Computed values

According to GGA-PBEsol, lead zirconium tin oxide (Pb3ZrSn2O9) in Cm, #8 has a d_avg (Sn site to first-shell neighbours) of 2.061 Å.

According to PET-OMat-S (machine-learned potential), In3Ga2N3As2 in Imm2, #44 has a frequency of the lowest Γ-point optical mode (negative values denote imaginary frequencies) of 28.48 1/cm.

According to MACE-MPA-0 (machine-learned potential), the Li-Ni-Cu-Sn compound LiNi3Cu3Sn in Amm2, #38 has a formation energy per atom of -0.1 eV/atom.

According to GGA-PBEsol, the Fe-Ni-Sn compound FeNiSn2 in P6/mmm, #191 (under 3 GPa) has a mean density of states in a window of roughly ±0.4 eV centred on EF of 0.741 states/eV per atom, a spin polarisation in the vicinity of the Fermi level of -23.07 % and a max. atomic spin moment ms of 1.702 Bohr magnetons.

According to GGA-PBE, Ru2Ni2SiGe3 in Pm, #6 has a formation energy per atom of -0.3 eV/atom.

At the GGA-PBEsol level, TiNbRu4 in F-43m shows a V/N of 15 A^3/atom.

At the PET-MAD-S 1.6 (machine-learned potential) level, rock-salt ZrN in Fm-3m (-3% biaxial strain in the (001) plane) shows a strain energy of 40.13 meV per atom and a mean in-plane stress σ∥ (positive = tensile) of -19.17 GPa.

According to PBEsol+D3, B3 MgO (fixed ZnO cell) has a K0 of 128 GPa. Measurements on unstrained MgO (phase not stated) find a bulk modulus of 160 GPa (single crystal, adiabatic, Birch-Murnaghan fit, shock-wave Hugoniot).

According to rigid-ion Morse (force field), cubic BaZrO3 (+4.5% (001) biaxial strain) has a strain energy of 65.70 meV per atom and a mean in-plane stress σ∥ (positive = tensile) of 14.06 GPa.

At the revTPSS level, barium calcium ruthenium oxide (BaCaRu2O6) in Amm2, #38 shows a calculated E_gap of 0.0 eV.

At the GGA-PBE level, vanadium manganese boride (VMnB4) in Pmmm, #47 shows a magnetic moment per atom of 0.3 μB per atom.

At the GGA-PBE level, SrPbHf2O6 in Fm-3m (on the lattice of SrCaHf2O6) shows a calculated lowest direct bandgap of 3.323 eV.

At the GGA-PBE level, SiGeN2O in Cc, #9 (uniaxially strained by +1% along [100]) (remark: doubtful) shows a mh* (harmonic average over directions) of 4.481 mₑ.

At the PET-OMat-S (machine-learned potential) level, scandium copper indium oxide (ScCu3In2O6) in C2/m, #12 (+1.6% (001) biaxial strain, out-of-plane dimension fixed) shows a strain energy of 5.070 meV per atom and a mean in-plane stress σ∥ (positive = tensile) of 3.535 GPa.

At the PET-OMat-S (machine-learned potential) level, Sn2SSe in R-3m, #166 shows a K0 of 51 GPa.

At the SCAN level, Zn3N2O8 in P21/c shows a me* of 0.40 mₑ.